DFT results

Task: estimate the DFT (r2SCAN) result for NdPt2Ge2 (space group P4/nmm).
Answer: cell volume per atom 19.0 Å³ per atom

Q: What does DFT (r2SCAN) give for YCrPaO6 (space group P312)?
A: The cell volume per atom is 12.9 Å³ per atom.

Q: What does DFT (r2SCAN) give for RbRhF6 (space group R-3)?
A: The cell volume per atom is 15.6 Å³ per atom.

Task: estimate the DFT (r2SCAN) result for Mo2Rh6Pt (space group C2/m).
Answer: cell volume per atom 14.2 Å³ per atom

Task: estimate the DFT (r2SCAN) result for Ti4CBi2 (space group Pbam).
Answer: cell volume per atom 18.5 Å³ per atom

Q: What does DFT (r2SCAN) give for AgSi23 (space group Pm-3n)?
A: The cell volume per atom is 22.0 Å³ per atom.

Task: estimate the r2SCAN+U+rVV10 result for PbVBr4 (space group C2/m).
Answer: cell volume per atom 30.1 Å³ per atom

Q: What does r2SCAN+U give for Mn2O(BO3) (space group P2_1/c)?
A: The cell volume per atom is 10.3 Å³ per atom.

Q: What does r2SCAN+rVV10 give for FrYbCdTe3 (space group Cmcm)?
A: The cell volume per atom is 37.4 Å³ per atom.

Task: estimate the r2SCAN+rVV10 result for KTlPaCl6 (space group P-31c).
Answer: cell volume per atom 34.0 Å³ per atom

Task: estimate the DFT (r2SCAN) result for Hf2NbRh5 (space group Pbam).
Answer: cell volume per atom 15.9 Å³ per atom

Task: estimate the DFT (r2SCAN) result for Zr13In3 (space group Amm2).
Answer: cell volume per atom 22.8 Å³ per atom

Task: estimate the DFT (r2SCAN) result for MgPdIn2 (space group Cmcm).
Answer: cell volume per atom 20.3 Å³ per atom

Task: estimate the r2SCAN+U result for TiV2O4 (space group Fd-3m).
Answer: cell volume per atom 11.1 Å³ per atom

Q: What does DFT (r2SCAN) give for TaPd4In (space group C2/m)?
A: The cell volume per atom is 16.1 Å³ per atom.

Q: What does DFT (r2SCAN) give for Y2W4Ni3C3 (space group C2/c)?
A: The cell volume per atom is 13.6 Å³ per atom.